First-principles data

According to r2SCAN, the (110) facet of tetragonal Ti4WIr3 (space group #123) (slab: large) has an adsorption energy of F by r2SCAN of -2.461 eV.

According to r2SCAN, the (210) facet of orthorhombic TiIrGe (space group #62) (slab: large) has an adsorption energy of F by r2SCAN of -1.637 eV.

According to r2SCAN, TiGeSi (space group Fdd2) (slab: large) has an adsorption energy of F by r2SCAN of -1.427 eV.

At the r2SCAN level, the (010) facet of monoclinic Ti5TaC5 (space group #12) shows an adsorption energy of F by r2SCAN of -2.362 eV.

According to r2SCAN, the (111) facet of half-Heusler TiRhSn (slab: large) has an adsorption energy of F by r2SCAN of -2.434 eV.

At the r2SCAN level, the (010) surface of B19 WIr (space group Pmma) (slab: large) shows an adsorption energy of F by r2SCAN of -1.54 eV.

At the r2SCAN level, the (100) facet of monoclinic Hf2Ti3Ge4 (space group #14) shows an adsorption energy of F by r2SCAN of -2.449 eV.

According to r2SCAN, the (0001) surface of Y2Fe3Al (space group R-3m) has an adsorption energy of F by r2SCAN of -2.357 eV.

At the r2SCAN level, the (10-10) facet of hexagonal GaTi3N2 (space group #194) shows an adsorption energy of F by r2SCAN of -2.045 eV.

At the r2SCAN level, the (100) surface of ScCu4Sn (space group F-43m) (slab: large) shows an adsorption energy of F by r2SCAN of -2.478 eV.

At the r2SCAN level, the (11-20) facet of hexagonal Zr6FeAl2 (space group #189) shows an adsorption energy of F by r2SCAN of -2.963 eV.

At the r2SCAN level, cubic Ta3Al2N (space group #213) (remark: −2.43 eV and −2.55 eV on other faces) shows an adsorption energy of F by r2SCAN of -2.735 eV.

According to r2SCAN, cubic NbGe (space group #198) has an adsorption energy of F by r2SCAN of -1.752 eV.

According to r2SCAN, the (001) facet of tetragonal Hf5Sb9 (space group #85) has an adsorption energy of F by r2SCAN of -1.005 eV.

According to r2SCAN, hexagonal TaZn2 (space group #194) has an adsorption energy of F by r2SCAN of -1.934 eV.

According to r2SCAN, the (10-1) facet of monoclinic HfZr2C2 (space group #15) has an adsorption energy of F by r2SCAN of -2.729 eV.

According to r2SCAN, the (011) surface of SmTiCo11 (space group Imm2) has an adsorption energy of F by r2SCAN of -2.131 eV.

At the r2SCAN level, the (110) facet of cubic Ti2WIn (space group #225) (slab: large) shows an adsorption energy of F by r2SCAN of -2.418 eV.

At the r2SCAN level, the (110) facet of tetragonal Zr3Ge (space group #86) shows an adsorption energy of F by r2SCAN of -2.844 eV.

At the r2SCAN level, the (31-1) facet of monoclinic Zr4BN2 (space group #12) (slab: large) shows an adsorption energy of F by r2SCAN of -2.581 eV.

According to r2SCAN, the (11-21) facet of hexagonal ThPdAl (space group #189) has an adsorption energy of F by r2SCAN of -2.597 eV.

At the r2SCAN level, the (10-11) surface of Hf6PtSn2 (space group P-62m) (slab: large) shows an adsorption energy of F by r2SCAN of -3.394 eV.

According to r2SCAN, the (01-11) facet of trigonal HfTiN (space group #156) (slab: large) has an adsorption energy of F by r2SCAN of -3.185 eV.

At the r2SCAN level, the (10-10) facet of hexagonal Ca5Ni9P7 (space group #174) shows an adsorption energy of F by r2SCAN of -2.791 eV.

At the r2SCAN level, the (10-11) facet of rhombohedral MnPt4Cu3 (space group #166) (slab: large) shows an adsorption energy of F by r2SCAN of -0.277 eV.

At the r2SCAN level, the (110) facet of tetragonal Mg2NiIr5B2 (space group #127) shows an adsorption energy of F by r2SCAN of -2.278 eV.

According to r2SCAN, tetragonal Nb2W3 (space group #139) has an adsorption energy of F by r2SCAN of -1.949 eV.

At the r2SCAN level, the (10-12) surface of ScHf2N3 (space group P-3m1) shows an adsorption energy of F by r2SCAN of -2.835 eV.

According to r2SCAN, the (31-2) facet of monoclinic Hf4ZrC4 (space group #12) (slab: large) has an adsorption energy of F by r2SCAN of -2.35 eV.

According to r2SCAN, the (101) facet of tetragonal FeAl (space group #123) has an adsorption energy of F by r2SCAN of -1.312 eV.

According to r2SCAN, the (301) surface of Al8Ge (space group I4/mmm) has an adsorption energy of F by r2SCAN of -1.473 eV.

According to r2SCAN, the (10-14) facet of rhombohedral YHfN2 (space group #166) has an adsorption energy of F by r2SCAN of -2.616 eV.